{"formula": "HfPt2SSe5", "case": "freestanding sheet", "xc": "DFT (PBE)", "theoretical band gap [eV]": 0.76}
{"formula": "TiNiGe2Si2", "sg": "F222", "xc": "r2SCAN meta-GGA", "theoretical band gap [eV]": 0.00}
{"formula": "Pb2TiSnO6", "sg": "Amm2", "case": "+2.4% shear strain between [010] and [001]", "xc": "DFT (PBEsol)", "remark": "doubtful: the cells may differ in a second way, such as a distortion that only some of them made, so their differences needn't come from the stated change", "theoretical band gap [eV]": 2.20}
{"formula": "Al4TeSe2S", "sg": "P3m1", "case": "(0001) in-plane biaxial strain of +0.75%", "xc": "PBE0", "theoretical band gap [eV]": 2.16}